Computed values

| compound | symmetry | method | Fermi-level DOS including spin-orbit effects [per eV per atom] |
|---|---|---|---|
| Pt$_3$Ag$_7$ | C2/m, #12 | r2SCAN | 0.34 |
| Sr$_2$ZrPt$_4$Sn$_3$ | P$\bar{4}$m2, #115 | r2SCAN | 0.52 |
| Ta$_2$PtTe$_6$ | C2/m, #12 | r²SCAN+rVV10 | 0.22 |
| BaRhSn | P2$_1$3, #198 | r2SCAN | 0.79 |
| Rb4PuO4 | C2/m | r²SCAN+rVV10 | 0.10 |
| Y3PbC | Pm-3m | r2SCAN | 0.46 |
| YMgAu | P-62m | r2SCAN | 0.67 |
| CoSn$_8$ | P$\bar{6}$2m, #189 | r2SCAN | 0.54 |
| Ca$_3$Au$_4$Ga$_4$ | Immm, #71 | r2SCAN | 0.40 |
| BaIrGe3 | I4mm | r2SCAN | 0.36 |
| Sc$_3$Ru$_2$RhSn$_3$ | P$\bar{6}$2m, #189 | r2SCAN | 0.76 |
| Y$_4$Ir$_4$Ga | C2/m, #12 | r2SCAN | 0.49 |